First-principles data

Formula & Space group & Method & Surface energy [J/m²] \\
\hline
(0001) BiAuTe surface & P3m1, trigonal & r²SCAN+D4 & 0.54 \\